Calculated properties

| Compound | Symmetry | System | Functional | Remark | Result |
|---|---|---|---|---|---|
| Nb2Cu | P4/mmm | on the lattice of Ga2Cu | GGA-PBEsol | - | mean distance to the nearest neighbour 2.503 Å; mean distance from the Nb site to its 4 nearest neighbours 2.503 Å |
| ordered In0.5Al0.5As0.5Sb0.5 | Pmm2 | - | GGA-PBEsol | - | volume 29.2 Å³ per atom |
| SbB5P6 | Cm | - | PBE+D3(BJ) | doubtful: it includes the strain energy of another functional's geometry | formation energy -0.13 eV per atom |
| La2FeAlO6 | P4/mmm | at 12 GPa | revTPSS | - | magnetic moment 0.22 μB per atom |
| MgSn5O6 | P4mm | -0.75% biaxial strain in the (001) plane | PBE+D3(BJ) | doubtful | hole mass (harmonic mean over directions) 1.170 m_e |
| SrPbHfTiO6 | I-4 | - | LDA | - | lattice constant a 5.568 Å; lattice constant c 8.008 Å; density 8.256 g/cm³; mean distance to the nearest neighbour 2.085 Å |
| LaOCl | P4/nmm | - | LDA | - | theoretical band gap 3.82 eV |
| Ni3AsO4F3 | R3 | - | PBE+U | - | largest spin moment on one atom 1.820 μB |